{"formula": "W", "case": "migration of the Mo_W–V_W pair, path: the lowest for long-range travel", "xc": "r2SCAN meta-GGA", "remark": "a rival form or path lies close; the same calculation in PBEsol missed its lab check", "activation volume for migration (positive when the barrier increases with pressure) [Å³]": 0.8, "biaxial strain sensitivity of the activation energy for migration, (110) plane, tension positive, signed minimum over orientations [meV/%]": -74, "strain derivative of the migration barrier for biaxial strain in the (110) plane (tensile positive), maximum over orientations [meV/%]": 36, "slope of the hopping barrier versus tensile strain for uniaxial loading along [100] [meV/%]": -7}
{"formula": "hafnon (HfSiO4)", "case": "vacancy–P defect pair (V_Hf–P_Si), net charge -3 e", "xc": "r2SCAN meta-GGA", "O Bader charge averaged over 2 atoms located 1.4 Å from the center of the defect [e]": -1.47, "O Bader charge averaged over 2 atoms located 2.5 Å from the center of the defect [e]": -1.44, "O Bader charge averaged over 4 atoms located 2.8 Å from the center of the defect [e]": -1.46, "O Bader charge averaged over 2 atoms located 3.9 Å from the center of the defect [e]": -1.45, "Hf Bader charge averaged over 2 atoms located 4.3 Å from the center of the defect [e]": 2.71, "net Bader charge of one silicon atom located 4.5 Å from the centre of the defect [e]": 3.20}
{"formula": "clean GaAs(110)", "case": "etch step (*AsH)(*Br)2GaBr → the surface without it + GaBr3(g) (GaBr3 leaving; once the site has reacted with 3 HBr), 1.35 nm² supercell", "xc": "HSE06-D3(BJ)//r2SCAN+rVV10", "remark": "not checked against measurements", "rxn energy (to sep. products) [eV]": 1.72}
{"formula": "adsorbate-free Ru(0001)", "case": "band of the antisymmetric deformation of CH3 bonded to Ga (4 modes per cell) at the reacting site after the step GaMe3 → GaMe2* + Me*, 1.0 nm² supercell", "xc": "r2SCAN+rVV10", "remark": "not checked against measurements; the product may have lower forms", "integrated IR absorption intensity per cell, polarised along the surface normal [km/mol]": 0.1}
{"formula": "HCHO adsorbed on Rh(111) precovered with hexafluoroacetylacetonate at 1.3 per nm²", "case": "1.57 nm² cell, hfac: hexafluoroacetylacetonate", "xc": "rev-vdW-DF2", "remark": "this method missed its lab check on clean surfaces", "adsorption energy, with more negative values meaning stronger binding [eV]": -1.21}
{"formula": "SiHCl3 + In(CH3)3 → SiCl3CH3 + InH(CH3)2 TS (ligand exchange, gas phase)", "case": "along the singlet reaction coordinate", "xc": "ωB97X-D3(BJ)", "distance between the Si and H atoms of the bond being broken [angstrom]": 1.52, "Mayer bond order (MBO) of the Si–H bond being broken": 0.73, "distance between the In and C atoms of the bond being broken [angstrom]": 2.29, "Mayer bond order (MBO) of the In–C bond being broken": 0.57, "Si-C distance (forming bond) [angstrom]": 2.37, "Mayer bond order between the bond-forming Si and C atoms": 0.54}
{"formula": "amorphous In-Ga-Zn oxide (In:Ga:Zn = 2:3:1)", "case": "O atom (neighbours Ga at 1.89 Å (which has 4 O), Zn at 2.02 Å (4 O), Zn at 2.04 Å (4 O), In at 2.13 Å (5 O); 2.64 Å from the defect) at an O vacancy (charge +2; the missing O was bonded to 2 In and 2 Ga; nearest metals Ga at 2.2 Å, In at 2.4 Å, In at 2.5 Å, Ga at 3.0 Å and Ga at 3.3 Å)", "xc": "r2SCAN meta-GGA", "remark": "such values missed their lab check; a learned potential made the glass", "¹⁷O quadrupole coupling constant (C_Q) [MHz]": 3.51, "η (EFG)": 0.59}
{"formula": "Ge dangling bond backed by two Si and one Ge near the interface of SiO2 on relaxed Si0.5Ge0.5(001)", "case": "0.9 Å into the Si0.5Ge0.5 from interface 1, total charge 0, reaction: Ge-H + H′2 → Ge-H′ + HH′", "xc": "r2SCAN+rVV10 + transition-state theory with a kT/h prefactor", "remark": "one path at one site in one model; HSE06 and r2SCAN have different tops; the same calculation in HSE06 missed its lab check", "log10 of the ZPE-corrected forward rate constant in s⁻¹ at 125 °C": -29.1, "log10 of the ZPE-corrected forward rate constant in s⁻¹ at 400 °C": -11.7, "log10 of the ZPE-corrected reverse rate constant in s⁻¹ at 125 °C": -29.1, "log10 of the ZPE-corrected reverse rate constant in s⁻¹ at 400 °C": -11.7}
{"formula": "Al vacancy near the interface of SiO2 on polar Al0.25Ga0.75N surfaces", "case": "1.4 Å into the Al0.25Ga0.75N from interface 2, the N face, (000-1), of Al0.25Ga0.75N against SiO2, at a site bonded to 4 N, Fermi level at the VBM of Al0.25Ga0.75N, against fcc Al", "xc": "r2SCAN meta-GGA", "remark": "one site in one model; includes a wider rearrangement of the stack; not converged with the cell's size; not checked against measurements", "defect formation energy E_f for q = +2 [eV]": 7.04}
{"formula": "adsorbed Ni(CH3CH(CH3)NCHCHNC(CH3)CH3) fragment on the Al-terminated (10-11) facet of Ni2Al3", "xc": "RPBE//rev-vdW-DF2", "remark": "the same calculation in rev-vdW-DF2 missed its lab check", "ΔE_form (ref. Ni(s), CH4(g), NH3(g), H2(g)) [eV]": 8.40}
{"formula": "amorphous 5:1:3 indium-gallium-zinc oxide", "case": "O atom (bonded to 1 In and 2 Ga at 1.87 to 2.06 Å), defect-free quenched configuration #6", "xc": "r2SCAN with semicore states", "remark": "such values missed their lab check; a learned potential made the glass", "¹⁷O quadrupole coupling constant (C_Q) [MHz]": -4.18}
{"formula": "gaseous Nb(tBu)Cl4", "case": "name: (tert-butyl)tetrachloroniobium", "xc": "ωB97X-D3(BJ)", "θ_max(Cl–Nb–Cl) [degrees]": 174}
{"formula": "monoclinic Ga2O3", "case": "vanadium-for-Ga substitution, octahedral Ga site, +2 charge state, free-carrier scattering neglected, directionally averaged", "xc": "PBEsol (partly with r2SCAN force constants) + T-matrix and Boltzmann transport", "remark": "the same calculation in r2SCAN missed its lab check on dopants that give free carriers; the defect's scattering is probably a little low; the change in the bonds probably reaches beyond the atoms calculated", "phonon thermal conductivity at 300 K and a defect density of 1 × 10¹⁷ cm⁻³ [W m-1 K-1]": 17.0, "300 K lattice thermal conductivity at a defect density of 1E18 cm-3 [W m-1 K-1]": 16.9, "lattice thermal conductivity at 300 K for a defect concentration of 1 × 10¹⁹ cm⁻³ [W m-1 K-1]": 16.5, "phononic thermal conductivity at 300 K with 1 × 10²⁰ defects per cubic centimeter [W m-1 K-1]": 13.6, "lattice part of the thermal conductivity at 300 K with 1 × 10²¹ defects per cm³ [W m-1 K-1]": 7.46}
{"formula": "α-cristobalite SiO2(101) with 4.9 single silanols per nm²", "case": "reaction In-O-H* + Sn(NMe2)4 → In-O-Sn(NMe2)3* + HNMe2 (next cycle's ligand exchange; following O-H* + InMe3 → O-InMe2* + CH4 and then O-InMe2* + H2O → O-InMe(OH)* + CH4 and then O-InMe(OH)* + H2O → O-In(OH)2* + CH4; the grafted In is bonded to one O and one OH of the surface), 1.63 nm² cell", "xc": "r2SCAN+rVV10", "remark": "the starting surface has a lower form", "computed thin-slab Eg including surface states prior to reaction [eV]": 5.02, "computed band gap Eg of the thin slab with surface states at the transition-state geometry [eV]": 3.23, "computed gap between the highest occupied and lowest unoccupied levels of the reacted thin slab (surface states included, any gaseous product removed) [eV]": 3.26}
{"formula": "C interstitial near the nitrided SiO2/4H-SiC interface on the polar (0001) and (000-1) faces", "case": "0.6 Å into the amorphous SiO2 from interface 2, the C face, (000-1), of 4H-SiC against nitrided SiO2, bonded to 1 C + 3 Si at charge +2, bonded to 1 C + 2 Si at charge -4, Fermi level at the VBM of 4H-SiC, against graphite", "xc": "r2SCAN meta-GGA", "remark": "one site in one model; includes a wider rearrangement of the stack; the defect moves or rebonds away from this site; not checked against measurements", "defect formation energy E_f for q = -1 [eV]": 4.85}
{"formula": "polar orthorhombic (Pca21) ZrO2 with La on 6.25% of the cation sites and Mo on 3.12% of the cation sites", "case": "stress-free, one quasi-random Zr29La2MoO64 cell, lowest unconstrained path found for polarization reversal in 32 formula units", "xc": "r2SCAN+rVV10", "remark": "not checked against measurements", "ferroelectric switching barrier [meV per formula unit]": 12.3}
{"formula": "Cl on N's site beside a vacancy of N in free-standing monolayer h-BN", "xc": "dielectric-dependent range-separated hybrid r2SCAN", "preferred charge state when the Fermi level lies at the middle of the band gap [e]": 0.00, "highest accessible stable charge state q [e]": 1, "minimum stable charge state [e]": -1}
{"formula": "C2H5 adsorbed on the Ir(111) surface precovered with 7.8 × 10^14 CO/cm²", "case": "1.03 nm² surface supercell", "xc": "r2SCAN+rVV10//rev-vdW-DF2", "remark": "the same calculation in rev-vdW-DF2 missed its lab check on clean surfaces; the layer rearranges into a higher form than its reference, and a lower one may exist", "energy of formation from CH4(g) and H2(g) [eV]": 1.24, "adsorption energy relative to that on the clean surface (positive = destabilized) [eV]": 0.47}
{"formula": "GaP (gallium phosphide)", "case": "vacancy–N defect pair (V_P–N_P), charge +1, atom: N with 4 Ga at 1.96 to 2.09 Å, part of the defect", "xc": "PBEsol ΔSCF on r2SCAN geometries", "remark": "such values missed their lab check; one k-point can split like atoms by about 0.3 eV", "N 1s binding energy minus that of nitrogen substituting for phosphorus in charge state 0 [eV]": 0.39}
{"formula": "pristine GaN(10-10)", "case": "surface Ga atom (bonded to 3 N, and to F of the adsorbate; 0.1 Å below the adsorbate-free surface's top heavy atom; Ga-N 1.83 to 1.93 Å, Ga-adsorbate F 2.04 Å) beside intact adsorbed SiF4, surface coverage 1.01 nm⁻²", "xc": "PBEsol ΔSCF on r2SCAN+rVV10 geometries", "remark": "its lab check passed, but had no case like this; partly dissociated, with a bond stretched by over 18%", "Ga 2p3/2 binding energy shift relative to the substrate peak [eV]": 0.55}
{"formula": "a-In-Ga-O (cation ratio In:Ga = 1:5)", "case": "In atom (bonded to 5 O; 3.01 Å from the defect) at interstitial H (charge -1; as a hydroxyl; nearest metals Ga at 2.6 Å, Ga at 2.6 Å, Ga at 2.7 Å, Ga at 2.8 Å and Ga at 3.0 Å)", "xc": "r2SCAN meta-GGA", "remark": "such values missed their lab check, which had only other elements; a learned potential made the glass; metals trap two of the electrons, and in HSE06 such forms are almost never as stable as charge +1; includes a lasting rearrangement of the glass", "C_Q(¹¹⁵In) [MHz]": -102, "η (EFG)": 0.75}
{"formula": "aqueous conversion of [Bi(NH2OH)(OH)(H2O)6]²⁺ (distorted dodecahedral, singlet, ligand bound by 1 amine N, protonated at O on N) to [Bi(NH2OH)(OH)(H2O)5]²⁺ (pentagonal bipyramidal, singlet, ligand bound by 1 O on N, protonated at amine N)", "case": "balanced by liquid water; ligand, in any protonation state: hydroxylamine", "xc": "PBE0-D3(BJ)/SMD//B3LYP-D4 with no outer waters", "remark": "not checked against measurements", "standard-state Gibbs free energy change (25 °C) [kJ/mol]": -18.3}
{"formula": "Al(C2H5)(EtCp) adsorbed on Al-terminated NiAl(100)", "xc": "optB88-vdW//rev-vdW-DF2", "remark": "the same calculation in rev-vdW-DF2 missed its lab check; an adsorbate's ring lies on the surface, and has nearly left its metal; some starts fell apart, so it may be short-lived", "energy of formation from Al(s), CH4(g) and H2(g) [eV]": 5.78}
{"formula": "near-interfacial oxygen vacancy in the HfO2/GaN(0001) system", "case": "3.9 Å into amorphous HfO2 from interface 2 (N face, (000-1), of GaN), site bonded to 4 Hf, EF at the GaN VBM, relative to O2 molecules", "xc": "HISS", "remark": "one site in one model; the defect moves or rebonds away from this site; a lower structure may be missing; not checked against measurements", "defect formation energy E_f for q = +2 [eV]": -1.26}
{"formula": "reaction SiH3N(CH3)2* → N(CH3)2* + SiH3* on Si-terminated C54-TiSi2(111) precovered with 1.7 C6H6 per nm²", "case": "1.82 nm² surface supercell", "xc": "r2SCAN+rVV10//rev-vdW-DF2", "remark": "the same calculation in rev-vdW-DF2 missed its lab check on clean surfaces' barriers; the barrier may be too high, as the path starts above the reactants' lowest state", "activation barrier relative to the adsorbed reactant [eV]": 0.40}
{"formula": "gaseous PH2Br", "case": "name: bromophosphine", "xc": "G0W0@ωB97X-D3(BJ)//ωB97X-D3(BJ)", "remark": "not checked against measurements", "EB of occupied level 6 (numbered from the HOMO, degenerate levels grouped) [eV]": 20.5, "EB of occupied level 7 (numbered from the HOMO, degenerate levels grouped) [eV]": 24.9}
{"formula": "amorphous 4:1:1 indium-gallium-zinc oxide", "case": "O atom (neighbours Ga at 1.81 Å (which has 3 O), In at 2.12 Å (6 O), In at 2.25 Å (5 O); 3.59 Å from the defect) at an O vacancy (charge +1; the missing O was bonded to 2 In, 1 Ga and 1 Zn; nearest metals Zn at 1.9 Å, Ga at 2.0 Å, In at 2.5 Å, In at 2.7 Å and Ga at 3.2 Å)", "xc": "HSE06 on r2SCAN geometries", "remark": "a learned potential made the glass; the structure isn't a minimum in HSE06; this form is never the stable one in HSE06", "spin-up minus spin-down s-electron count in the atomic PAW sphere [electrons]": 0.004, "p-orbital spin population in the atom's PAW sphere [electrons]": 0.074}
{"formula": "gas-phase ligand exchange Ti(N(CH3)2)3Cp + Zn(C2H5)2 → Ti(N(CH3)2)2(C2H5)Cp + Zn(N(CH3)2)(C2H5)", "xc": "ωB97M-V//ωB97X-D3(BJ)", "transmission coefficient κ (Eckart tunneling, highest TS, 100 °C)": 1, "transmission coefficient κ (Eckart tunneling, highest TS, 200 °C)": 1, "transmission coefficient κ (Eckart tunneling, highest TS, 300 °C)": 1, "transmission coefficient κ (Eckart tunneling, highest TS, 400 °C)": 1}
{"formula": "amorphous Ga-Zn oxide (Ga:Zn = 1:5)", "case": "O atom (bonded to 2 Ga and 2 Zn; 3.73 Å from the defect) at an O vacancy holding one H (charge +1; as H on metal; the missing O was bonded to 1 Ga and 3 Zn; nearest metals Zn at 1.9 Å, Ga at 2.0 Å, Zn at 2.0 Å, Zn at 2.4 Å and Zn at 3.1 Å)", "xc": "r2SCAN meta-GGA", "remark": "such values missed their lab check; a learned potential made the glass", "¹⁷O quadrupole coupling constant (C_Q) [MHz]": 4.23, "η (EFG)": 0.35}
{"formula": "gaseous NCl", "case": "name: nitrogen monochloride", "xc": "binary-encounter-Bethe (BEB) theory on Hartree-Fock orbitals with an ωB97M-V threshold", "remark": "this method missed its lab check", "maximum of the total ionization cross section σ_ion(E) for electron collisions [Å²]": 4.55}
{"formula": "amorphous 1:3:6 indium-gallium-zinc oxide", "case": "H atom (neighbours Zn at 1.71 Å (which has 3 O), Zn at 1.74 Å (3 O); nearest O at 2.61 and 2.93 Å) at an O vacancy holding two H (charge 0; as two H on metals; the missing O was bonded to 4 Zn; nearest metals Zn at 1.8 Å, Zn at 2.1 Å, Zn at 2.4 Å, Zn at 2.8 Å and Ga at 3.4 Å)", "xc": "r2SCAN meta-GGA", "remark": "such values missed their lab check, which had only other elements; a learned potential made the glass", "²H quadrupole coupling constant C_Q [MHz]": -0.036, "η (EFG)": 0.62}
{"formula": "FE Hf0.5Zr0.5O2(111) (Pca2_1) between (111)-oriented platinum plates with no voltage across them", "case": "6 cation planes thick, ordered alloy, fcc Pt strained to fit the film, abrupt single-domain model, polarization counted from cubic fluorite, with Y in place of all the outermost cations and 1/2 O removed for each outermost cation at its top interface, polarized away from the top interface", "xc": "r2SCAN+rVV10", "remark": "not checked against measurements", "zero-field out-of-plane polarisation of the structure at the film centre, referenced to the cubic fluorite phase [μC cm⁻²]": 21.7, "electric displacement D at the film center [μC cm⁻²]": 18.7, "out-of-plane lattice strain in the center of the film relative to bulk under the same in-plane strain [%]": 0.1, "mean out-of-plane polar cation–anion off-centring in the bulk material [angstrom]": 0.17}